the Cr + Br system (two neutral atoms in free space) (lowest electronic state found, relative to the separate atoms) was studied in scalar-relativistic CCSD(T) (remark: not checked against measurements; less sure, as one determinant describes the pair poorly), where its interaction energy ΔE_int at 1.1 Å equals 74.02 eV.
Within scalar-relativistic PBE0, the F + Fe system (two neutral atoms in free space) (lowest electronic state found, relative to the separate atoms) (remark: not checked against measurements) is found to have an interaction energy ΔE_int at 0.125 Å of 11312.9 eV, an interaction energy ΔE_int at 0.15 Å of 8183.1 eV, an interaction energy ΔE_int at 0.2 Å of 4645.1 eV, an interaction energy ΔE_int at 0.25 Å of 2881.3 eV, an interaction energy ΔE_int at 0.3 Å of 1921.9 eV and an interaction energy ΔE_int at 0.35 Å of 1344.9 eV.